| compound | symmetry | system | theory | remark | result | experimental value |
|---|---|---|---|---|---|---|
| Ag2CuAl2 | - | (001) film, ~9 Å thick ({110} of the parent tetragonal lattice) | PBE | - | lattice constant a 3.860 Å; lattice constant b 8.832 Å; mean distance to the nearest neighbour 2.654 Å; height between the outermost atoms 7.775 Å | - |
| TaSn3Se8 | C2/m | sheet, 2 layers | r²SCAN+D3(BJ) | doubtful: the cells may differ in a second way, such as a distortion that only some of them made, so their differences needn't come from the stated change | cleavage energy 0.28 J/m² | - |
| Co3NiSi8 | Cmmm, orthorhombic | neutral O at an interstitial site (O_{i}), calculated in a cell of 24 atoms | AM05 | - | density of states within about 0.4 eV of the Fermi level 0.230 states/eV per atom | - |
| ZB indium(III) phosphide | - | neutral In monovacancy (V_{In}), In-rich environment, 32 atoms per supercell | PBE | - | defect formation energy 4.28 eV | - |
| In2TeSe | C2/m | sheet, 2 layers | r²SCAN+D3(BJ) | doubtful: two programs disagree under rev-vdW-DF2 | mean electron mass 0.40 electron masses | - |
| Y6FeCu3 | P-6, hexagonal | - | PBE | - | density of states within about 0.4 eV of the Fermi level 1.113 states/eV per atom; spin polarisation near the Fermi level -3.86 %; largest spin moment on one atom 1.595 μB | - |
| Ga2AlSb3 | P3m1, trigonal | (11-20) slab, film thickness 8.8 Å | HSE06@PBE | - | electron affinity 3.74 eV | - |
| AgGa4 | Ccce | - | PBEsol | - | volume 18.3 Å³ per atom | - |
| GeSi3 | C2/m, monoclinic | (001) slab, 20.0 Å layer with hydrogen surface passivation | vdW-DF-cx | - | calculated smallest direct gap 0.951 eV | - |
| Sb2SSeTe | R3m | sheet, 1 layer | r²SCAN+D3(BJ) | - | cleavage energy 0.33 J/m² | - |
| Mg3HgZn4S8 | R3m, rhombohedral | - | r2SCAN | - | volume 21.4 Å³ per atom | - |
| Sr3CrN3 | P6_3/m, hexagonal | (0001) slab, film thickness 7.9 Å | PBE | doubtful | mean distance to the nearest neighbour 2.124 Å; distance between the film's outermost nuclei 5.172 Å; shortest distance between two atoms 1.728 Å | - |
| Ti4NbC2N3 | R3m | - | PBEsol | - | density of states within about 0.4 eV of the Fermi level 0.371 states/eV per atom | - |
| CoNi3Pd4 | R-3m, rhombohedral | - | PBEsol | - | volume 12.7 Å³ per atom | - |
| Al4P3N | P-43m, cubic | - | PBEsol | - | mean electron mass 0.22 electron masses | - |
| HgTe (mercuric telluride) | - | (110) film, around 12 angstroms thick, outermost tellurium swapped out for selenium | HSE06@PBE | - | electron affinity 4.71 eV | - |
| Sc2Te3 (scandium(III) telluride) | R-3m, rhombohedral | sheet, 1 layer thick | PBE+D3(BJ) | - | electron affinity 4.76 eV | - |
| Ag (elemental silver) | - | (10-10) film, around 7 angstroms thick, outermost silver swapped out for aluminum | LDA (VWN) | doubtful | density of states within about 0.2 eV of the Fermi level 0.331 states/eV per atom | - |
| PbBi | P4/mmm, tetragonal | (110) slab, film thickness 10.0 Å | PBEsol | doubtful: the k-mesh, or the interpolation on it, may be too coarse | density of states within about 0.2 eV of the Fermi level 0.626 states/eV per atom | - |
| SnSiO4 | P-42_1m, tetragonal | (100) slab, film thickness 9.1 Å | LAK | doubtful: it includes the strain energy of another functional's geometry | surface energy 0.99 J/m² | - |
| Al2Ru | Fm-3m | (311) surface, 12.2 Å film | LDA | - | density of states within about 0.2 eV of the Fermi level 0.490 states/eV per atom | - |
| Hf3Ti3Mo2N4 | C2, monoclinic | - | rev-vdW-DF2 | - | density of states within about 0.4 eV of the Fermi level 0.590 states/eV per atom | - |
| TaW2Mo2N5 | P-6m2, hexagonal | vanadium substituting for W, 1 out of 8 | PBE | - | density of states within about 0.4 eV of the Fermi level 0.502 states/eV per atom | - |
| BeHgZnTe3 | Cm, monoclinic | - | HSE06@PBE | - | calculated smallest direct gap 1.686 eV | - |
| CsKF2 | P4/mmm, tetragonal | neutral F monovacancy (V_{F}) (next to 4 Cs and 2 K), calculated in a cell of 32 atoms | PBEsol | - | mean outward shift of the defect site's first shell of neighbours 0.088 Å; largest shift of a host atom 0.207 Å | - |
| Sr2LaTaAs4 | C2/m, monoclinic | (100) slab, film thickness 21.4 Å | PET-OMat-S (machine-learned potential) | - | surface energy 0.95 J/m² | - |
| beta-silicon nitride | - | (0001) slab, film thickness 5.8 Å | HSE06@PBE | - | electron affinity 3.35 eV | Si3N4 (amorphous): electron affinity = 2.1 eV |
| In6P3As2Sb | P3m1, trigonal | Te substituting for As (Te_{As}) (site 2 of 2), 1 out of 6 | PET-OMat-S+D3(BJ) (machine-learned potential) | - | substitution energy 0.03 eV | - |
| AuGa | C2, monoclinic | - | RPBE | doubtful: the k-mesh, or the interpolation on it, may be too coarse | density of states within about 0.4 eV of the Fermi level 0.263 states/eV per atom | - |
| LuScO3 (lutetium scandate) | P3m1, trigonal | (11-20) slab, film thickness 5.1 Å | LDA | - | ionization potential 4.52 eV | - |
| Ba3Si6N2O12 | P-3, trigonal | - | PBEsol | - | volume 13.7 Å³ per atom | - |
| cotunnite-type calcium hydride | - | (010) slab, film thickness 5.3 Å | PBE | - | electron affinity 0.94 eV | - |